Computed values

## ScBiSe3 (space group Cm)
rVV10 results
B_0: 38 GPa

## Ta5Mo4Ni (space group P4/mmm)
SevenNet-0 (machine-learned potential) results
B_0: 228 GPa

## CaNiPd3Ga6 (space group P-6m2)
PET-OMat-S (machine-learned potential) results
B_0: 97 GPa

## Ca3Mg2Ga4 (space group C2/m)
MACE-MPA-0 (machine-learned potential) results
B_0: 34 GPa

## In4GaP4Sb (space group Imm2)
PBEsol results
B_0: 63 GPa

## CsRbIn2Br4 (space group C2)
MACE-MPA-0 (machine-learned potential) results
remark: doubtful: it relaxed to a cell whose proportions differ from the given one's by over 8%
B_0: 9 GPa

## Co2Ni7 (space group P-31m)
MACE-MPA-0 (machine-learned potential) results
B_0: 214 GPa

## Li2PdI6 (space group P-31m)
PET-OMAD-S+D3(BJ) (machine-learned potential) results
B_0: 21 GPa

## Ni6SiGe (space group Fm-3m)
MACE-MPA-0 (machine-learned potential) results
B_0: 198 GPa

## Sr2IrRhO8 (space group C2)
MACE-MPA-0 (machine-learned potential) results
B_0: 60 GPa

## Na2LiSc6Nb3N12 (space group Fmm2)
PBEsol results
B_0: 159 GPa

## Nb6Ag3Hg (space group Amm2)
r²SCAN results
B_0: 150 GPa